First-principles data

InGaPSb (P2221) was studied in HSE06, where its calculated bandgap equals 0.4 eV.
Within optB88-vdW, Mn2CoSn (F-43m) (uniaxially strained by +2.4% along [111], zero transverse strain) is found to have a calculated bandgap of 0.0 eV.
Within HISS, Ga2AlB2N5 (R3m) is found to have a calculated bandgap of 4.8 eV.
Within sX-LDA, LaNbS4 (P2/c) is found to have a calculated bandgap of 1.4 eV.